## Au2Y (space group I4/mmm, #139)
r²SCAN results
density ρ: 12.81 g cm⁻³
energy relative to competing phases: -68 meV/atom
E_coh: 4.57 eV/atom
Fermi-level density of states: 0.35 per eV per atom